ScTa2Al4 [#139] by DFT (r2SCAN) -> resistivity from phonons at 300 K (in the basal plane) 21.01 μΩ cm, resistivity from phonons at 300 K (along c) 18.01 μΩ cm, electron-phonon coupling constant λ 0.267, electrons' mean free path at 300 K 9.768 nm